Computed values

With TASK, we obtain for Cu on In's site with added H near the interface of amorphous HfO2 on amorphous In2O3 (3.2 Å into the amorphous In2O3 from interface 1) (remark: one site in one model; shallow levels aren't counted; includes a wider rearrangement of the stack; a more oxidized form may be more stable; its depth differs with its charge) a preferred charge state for a Fermi level at the valence band top of amorphous In2O3 of 4 e and a stable charge state at the CBM of amorphous In2O3 of 0.00 e.